Computed values

According to RPBE-D3//r²SCAN+rVV10, CF4 adsorbed on bare InP(110) (coverage 0.68 per nm², intact) (remark: the same calculation in r2SCAN+rVV10 missed its lab check) has an electronic adsorption energy ΔE_ads, exothermic negative of -0.10 eV.
At the HSE06-D3//r²SCAN+rVV10 level, ZrCl4 on a free-standing MoSe2 monolayer (molecularly adsorbed at 0.66 per nm²) (remark: not checked against measurements) shows an electronic adsorption energy ΔE_ads, exothermic negative of -0.82 eV.
At the rev-vdW-DF2//r²SCAN+rVV10 level, Sn(NMe2)4 adsorbed on hydroxylated wurtzite ZnO(0001), with 5.6 bridging OH per nm² (molecularly adsorbed at 0.92 per nm²) (remark: not checked against measurements; the slab has an unscreened polarization field; a bond of the surface opens) shows an electronic adsorption energy ΔE_ads, exothermic negative of -2.25 eV.
According to ωB97M-V//r²SCAN+rVV10, SiMe3(NHSiMe3) adsorbed on Si(100)-(2×1), with one F on each dimer atom (coverage 0.85 per nm², intact) (remark: not checked against measurements) has an electronic adsorption energy ΔE_ads, exothermic negative of -0.50 eV.
At the RPBE//rev-vdW-DF2 level, H2 adsorbed on Mo(110) precovered with 1.7 PhMe per nm² (1.75 nm² of surface per periodic cell) (remark: the same calculation in rev-vdW-DF2 missed its lab check on clean surfaces; the search may have missed a lower arrangement of the layer) shows an adsorbate binding energy (negative = attractive) of -0.13 eV.
At the rev-vdW-DF2 level, atomic Cl adsorbed on Al-terminated Al3Ta(110) precovered with 2.9 I per nm² (1.4 nm² cell) (remark: this method missed its lab check on clean surfaces) shows an adsorbate binding energy (negative = attractive) of -3.69 eV and a weakening of adsorption relative to the clean surface (positive if weaker) of 0.21 eV.
According to RPBE//rev-vdW-DF2, Rh(hfac)(CO)2 adsorbed on Rh(111) precovered with 5.7 CO per nm² (1.57 nm² cell, hfac: hexafluoroacetylacetonate) (remark: the same calculation in rev-vdW-DF2 missed its lab check on clean surfaces) has an adsorbate binding energy (negative = attractive) of 1.52 eV and a weakening of adsorption relative to the clean surface (positive if weaker) of 1.93 eV.
According to r²SCAN+rVV10, AlN(10-10) with one NH2 on each top Al and one H on each top N, with adsorbed SiH2Cl2 (molecularly adsorbed at 1.08 per nm²) (remark: not checked against measurements; partly dissociated, with a bond stretched by over 18%) has an electronic adsorption energy ΔE_ads, exothermic negative of -1.03 eV.
At the rev-vdW-DF2 level, MoO2 adsorbed on silicon-terminated Mo3Si(110) after deposition of 14.8 at./nm² of silicon (1.35 nm² of surface per periodic cell) (remark: this method missed its lab check on clean surfaces; the surface itself rearranges; a ligand has nearly left the adsorbed molecule; the layer has a lower arrangement that the search missed) shows an adsorbate binding energy (negative = attractive) of -5.19 eV and a weakening of adsorption relative to the clean surface (positive if weaker) of 0.64 eV.
According to optB88-vdW//rev-vdW-DF2, Ru(hfac)2(CO)2 adsorbed on Ru(0001) precovered with 0.6 hfac per nm² (1.59 nm² cell, hfac: hexafluoroacetylacetonate) (remark: the same calculation in rev-vdW-DF2 missed its lab check on clean surfaces; an adsorbed state may be short-lived) has an adsorbate binding energy (negative = attractive) of -3.55 eV and a weakening of adsorption relative to the clean surface (positive if weaker) of -0.07 eV.
According to r²SCAN+rVV10//rev-vdW-DF2, the CH3 adsorbate on the Al/Rh-terminated RhAl(110) slab with a pre-existing Rh adlayer of 15.8 atoms nm⁻² (1.01 nm² of surface per periodic cell) (remark: the same calculation in rev-vdW-DF2 missed its lab check on clean surfaces) has an adsorbate binding energy (negative = attractive) of -2.44 eV and a weakening of adsorption relative to the clean surface (positive if weaker) of -0.53 eV.
At the r²SCAN+rVV10//rev-vdW-DF2 level, AlH(CH3)Cl adsorbed on Al-terminated Ni2Al3(10-11) (remark: the same calculation in rev-vdW-DF2 missed its lab check) shows an adsorbate binding energy (negative = attractive) of -2.44 eV and a formation energy (reference phases: Al(s), CH4(g), HCl(g), H2(g)) of -2.39 eV.